Formula & Symmetry & Case & Theory & Remark & Result \\
\hline
Zn12ZrHfY2 & P-6m2, hexagonal & - & r2SCAN-L & - & mean atomic volume 17 Å³/atom \\
Nb3HfCa4N8 & R-3m, rhombohedral & - & PBEsol+DMFT & - & maximum dynamically screened moment of a d shell in the paramagnetic state 0.126 μ_B; maximum equal-time d-shell moment 1.550 μ_B \\
NbSnS3Se & P3m1 & P substituting for S (site 6 of 6), 1 in 18 & r2SCAN-L & doubtful: it includes the strain energy of another functional's geometry & substitutional energy 1.2 eV \\
ZrTi3Co2Ni2Ge4 & Pm & - & PBEsol & - & ΔH_f -0.7 eV/atom \\
Al3Ni3Fe2 & Amm2, orthorhombic & - & LDA & doubtful & Voigt–Reuss–Hill shear modulus 49.69 GPa; Hill-averaged Young's modulus 137.5 GPa; frequency of the highest optical mode at Γ in the computed cell 404.7 cm⁻¹; MCA energy (positive for easy-axis anisotropy) 0.036 meV atom⁻¹; E_MCA/V (easy axis positive) 0.520 MJ/m³; orbital part of the moment on the most strongly magnetic element 0.039 μ_B \\
SnTi6Sb2(10-10) & P-62m, hexagonal & film thickness 6.2 Å & r2SCAN+SOC & doubtful: it includes the strain energy of another functional's geometry & surface energy 1.6 J m⁻² \\
Ni8N(111) & Fm-3m, cubic & film thickness 12.3 Å & HSE06 & - & net magnetization 0.7 μB/atom \\
ordered CoAl0.75Ga1.25 & P-43m, cubic & - & PBEsol & - & mean atomic volume 15 Å³/atom \\